{"formula": "TaVS5", "sg": "Pm", "case": "at 9 GPa", "xc": "DFT (r2SCAN)", "D(E) averaged from about 0.2 eV below to about 0.2 eV above E_F [states/eV per atom]": 0.464}
{"formula": "ordered W0.5Mo0.5S1.5Se0.5", "sg": "P3m1", "xc": "PBE+D3(BJ)", "unit-cell edge length a [Å]": 3.182, "c [Å]": 24.51, "D_calc [g/cm3]": 7.028, "nearest-neighbor distance averaged over all atoms [Å]": 2.426, "minimum distance from W to its nearest neighbors [Å]": 2.405, "maximum distance from W to its first-shell neighbors [Å]": 2.527}